According to WC, cubic Ir$_{2}$MgSi (Fm$\bar{3}$m) (remark: doubtful: the average over energy may be far from the value at the Fermi level itself, and can even change the other way) has a density of states N(E) averaged over approximately E$_{F}$ ± 0.2 eV of 0.412 states/eV per atom and an avg. Fermi velocity v$_{F}$ of 3.126 10⁵ m/s.
At the PBE level, rock-salt GdAs shows a density of states N(E) averaged over approximately E$_{F}$ ± 0.2 eV of 0.118 states/eV per atom, a spin polarisation of the electronic states near the Fermi level of 12.78 % and a maximum local spin moment of 6.977 μ_B.
According to PBEsol, stishovite (SiO$_{2}$) (remark: doubtful: it includes the strain energy of another functional's geometry) has a formation energy per atom of -2.82 eV/atom. Measurements on it find a formation enthalpy of -874.4 kJ/mol, or -3.0207 eV/atom (stishovite, 298 K).
At the SevenNet-l3i5 (machine-learned potential) level, hexagonal WHfN$_{2}$ (P$\bar{6}$) (remark: without LO-TO splitting) shows a highest phonon wavenumber at q = 0 (without LO–TO splitting) of 671 cm^-1.
At the r2SCAN+D4 level, tetragonal ordered Zn$_{0.5}$Hg$_{0.5}$S (P$\bar{4}$m2) shows a hole effective mass m$_{h}$* harmonically averaged over directions of 0.251 m_0.
At the HSEsol level, an atomically thin sheet of ordered Zr$_{0.5}$Ti$_{0.5}$Se$_{2}$ (+1% equibiaxial in-plane strain) shows an ionization potential (IP) of 5.65 eV.
According to PBEsol, rhombohedral Si$_{5}$C$_{3}$Ge$_{2}$ (R3m) (under biaxial strain of -0.5% in the (0001) plane) has a volume of 13.4 A^3/atom.
At the GFN1-xTB (tight binding) level, In8P3As5 (Pm) shows a volume of 27.5 A^3/atom.